DFT results

Within r²SCAN + SOC, NaCoVSe3 (P21/m) is found to have a magnetocrystalline anisotropy K of 1.57 MJ/m³ and a magnetic anisotropy energy (MAE) of 0.60 meV per magnetic atom.
Within r²SCAN + SOC, Sc2Co3Pd (P63/mmc) is found to have a magnetocrystalline anisotropy K of 0.18 MJ/m³, a magnetic anisotropy energy (MAE) of 0.033 meV per magnetic atom, a magnetocrystalline anisotropy field μ₀H_A of 1.0 T, a dimensionless magnetic hardness (κ) of 1.07 and a BH_max limit of 39 kJ/m³.
Within r²SCAN + SOC, MnRu3Al4 (I4/mmm) is found to have a magnetocrystalline anisotropy K of 0.28 MJ/m³ and a magnetic anisotropy energy (MAE) of 0.19 meV per magnetic atom.
Within r²SCAN + SOC, CrPd2Ag (P4/mmm) is found to have a magnetocrystalline anisotropy K of -0.069 MJ/m³ and a magnetic anisotropy energy (MAE) of -0.027 meV per magnetic atom.